Within r²SCAN+rVV10, a surface Si atom (bonded to 4 Ni and Si, and to Co of the adsorbate; 0.1 Å above the adsorbate-free surface's top heavy atom; one of 2 alike) beside intact adsorbed CoCp2 on pristine NiSi(010) in the Pnma setting with b as the smallest lattice parameter (0.89 nm⁻² coverage) (remark: the thin slab distorts; the surface is metastable, as it has a lower form; partly dissociated, with a bond stretched by over 18%; a bond of the surface opens) is found to have a distance from Si to its nearest bonded Ni neighbour of 2.25 Å, a maximum Si–Ni bond length of 2.45 Å, a d_Si-Si of 2.52 Å and a Si–Co(ads) bond length of 2.29 Å.